| Formula | Symmetry | Case | Method | Result |
|---|---|---|---|---|
| MnV(PO4)2F2 | P-1 | at 300 K | r2SCAN+U | phonon frequency below which 50% of the heat is carried 74 1/cm; phonon frequency below which 90% of the heat is carried 320 1/cm |
| WO3 | P-421m | - | r2SCAN + spin-orbit coupling | intrinsic σ/τ at 900 K 0.0013 ×10¹⁸ per Ω m s |
| B2 MoW | Pm3̄m, cubic | - | DFT-r2SCAN | electron-phonon interaction constant λel-ph 0.34; proportion of the total e-ph coupling strength λ carried by the three lowest-lying branches 41 %; superconducting transition temperature 0.00 K; anisotropic superconducting transition temperature 0.17 K; phonon-enhanced Sommerfeld coefficient 3.2 mJ/(K² mol of formula units); N(EF) for both spins 0.51 per eV per atom |
| AlScCO | R3̄m, rhombohedral | - | DFT-r2SCAN | distance between the nearest aluminum and oxygen atoms 1.84 Å; distance between the nearest aluminum and carbon atoms 2.02 Å; distance between the nearest scandium and oxygen atoms 2.13 Å; distance between the nearest scandium and carbon atoms 2.39 Å |